Simulation summary

[rVV10] HfSeTe (Cm), atomically thin sheet, N = 2 layers: density of states within about 0.2 eV of the Fermi level = 0.176 states/eV per atom